1. orthorhombic InOF (Pmmn, no. 59): hybrid DFT (HSE06) theoretical least direct gap 3.34 eV, theoretical band gap with spin-orbit coupling 3.13 eV
2. trigonal ScAcTeO6 (P312, no. 149): hybrid DFT (HSE06) theoretical least direct gap 4.79 eV, theoretical band gap with spin-orbit coupling 4.72 eV, theoretical least direct gap with spin-orbit coupling 4.72 eV